Simulation summary

Within DFT (r2SCAN), scandium platinum oxide (Sc$_{3}$PtO) in Cmcm (remark: metallic, and in good metals electrons carry most of the heat) is found to have a K/μ of 2.27, a speed of sound (longitudinal) of 5.40 km/s, a transverse elastic wave velocity v$_{t}$ of 2.85 km/s, a Debye velocity of 3.18 km/s, a Debye temperature of 373 K and a glass limit of κ$_{lat}$ of 0.95 W/(m K).

SrCaMg4Pt2 in Amm2 was studied in DFT (r2SCAN) (remark: metallic, and in good metals electrons carry most of the heat), where its K/μ equals 2.07, its speed of sound (longitudinal) equals 3.81 km/s, its transverse elastic wave velocity v$_{t}$ equals 2.06 km/s, its Debye velocity equals 2.30 km/s, its Debye temperature equals 238 K and its glass limit of κ$_{lat}$ equals 0.53 W/(m K).

Within DFT (r2SCAN), copper aluminum chromium selenide (CuAl$_{2}$Cr$_{3}$Se$_{8}$) in R3m is found to have a K/μ of 2.01, a speed of sound (longitudinal) of 5.03 km/s, a transverse elastic wave velocity v$_{t}$ of 2.75 km/s, a Debye velocity of 3.07 km/s, a Debye temperature of 333 K and a glass limit of κ$_{lat}$ of 0.78 W/(m K).

Within DFT (r2SCAN), BaZn2Ga6 in P4/mmm (remark: metallic, and in good metals electrons carry most of the heat) is found to have a K/μ of 2.40, a speed of sound (longitudinal) of 3.71 km/s, a transverse elastic wave velocity v$_{t}$ of 1.92 km/s, a Debye velocity of 2.15 km/s, a Debye temperature of 235 K and a glass limit of κ$_{lat}$ of 0.57 W/(m K).

Within DFT (r2SCAN), titanium arsenide (Ti$_{3}$As) in P4$_{2}$/n (remark: metallic, and in good metals electrons carry most of the heat) is found to have a K/μ of 1.88, a speed of sound (longitudinal) of 6.55 km/s, a transverse elastic wave velocity v$_{t}$ of 3.65 km/s, a Debye velocity of 4.07 km/s, a Debye temperature of 476 K and a glass limit of κ$_{lat}$ of 1.2 W/(m K).

Within DFT (r2SCAN), the Y-Sc-Cu compound Y$_{2}$ScCu$_{3}$ in P4/mmm (remark: metallic, and in good metals electrons carry most of the heat) is found to have a K/μ of 2.07, a speed of sound (longitudinal) of 4.75 km/s, a transverse elastic wave velocity v$_{t}$ of 2.58 km/s, a Debye velocity of 2.88 km/s, a Debye temperature of 319 K and a glass limit of κ$_{lat}$ of 0.76 W/(m K).

Within r2SCAN+rVV10, InTa2Se4 in Imm2 (remark: metallic, and in good metals electrons carry most of the heat) is found to have a K/μ of 1.82, a speed of sound (longitudinal) of 3.33 km/s, a transverse elastic wave velocity v$_{t}$ of 1.87 km/s, a Debye velocity of 2.08 km/s, a Debye temperature of 214 K and a glass limit of κ$_{lat}$ of 0.47 W/(m K).

platinum thallium phosphide (Pt$_{5}$TlP) in P4/mmm was studied in DFT (r2SCAN) (remark: metallic, and in good metals electrons carry most of the heat), where its K/μ equals 3.95, its speed of sound (longitudinal) equals 3.99 km/s, its transverse elastic wave velocity v$_{t}$ equals 1.74 km/s, its Debye velocity equals 1.96 km/s, its Debye temperature equals 231 K and its glass limit of κ$_{lat}$ equals 0.65 W/(m K).

Within DFT (r2SCAN), the Zn-Ga-Al compound Zn$_{6}$Ga$_{2}$Al in P$\bar{1}$ (remark: metallic, and in good metals electrons carry most of the heat) is found to have a K/μ of 3.82, a speed of sound (longitudinal) of 3.97 km/s, a transverse elastic wave velocity v$_{t}$ of 1.75 km/s, a Debye velocity of 1.98 km/s, a Debye temperature of 237 K and a glass limit of κ$_{lat}$ of 0.68 W/(m K).

strontium palladium silver antimonide (SrPdAgSb$_{2}$) in P4/nmm was studied in DFT (r2SCAN) (remark: metallic, and in good metals electrons carry most of the heat), where its K/μ equals 3.23, its speed of sound (longitudinal) equals 3.66 km/s, its transverse elastic wave velocity v$_{t}$ equals 1.71 km/s, its Debye velocity equals 1.93 km/s, its Debye temperature equals 197 K and its glass limit of κ$_{lat}$ equals 0.47 W/(m K).

Within DFT (r2SCAN), the Ti-Pt-Ga compound Ti$_{3}$PtGa$_{2}$ in P4/mmm (remark: metallic, and in good metals electrons carry most of the heat) is found to have a K/μ of 1.68, a speed of sound (longitudinal) of 5.54 km/s, a transverse elastic wave velocity v$_{t}$ of 3.19 km/s, a Debye velocity of 3.54 km/s, a Debye temperature of 423 K and a glass limit of κ$_{lat}$ of 1.1 W/(m K).

Y6PSe5 in C2/m was studied in DFT (r2SCAN) (remark: metallic, and in good metals electrons carry most of the heat), where its K/μ equals 1.83, its speed of sound (longitudinal) equals 4.98 km/s, its transverse elastic wave velocity v$_{t}$ equals 2.80 km/s, its Debye velocity equals 3.12 km/s, its Debye temperature equals 322 K and its glass limit of κ$_{lat}$ equals 0.71 W/(m K).